Measurements on SrSnO3 (orthorhombic perovskite, Pnma) find a band gap of 4.27 eV (indirect). QSGW gives cubic strontium tin oxide a calculated band gap of 5.1 eV.
r2SCAN meta-GGA gives Mg4In2N in I41/amd a calculated band gap of 0.0 eV.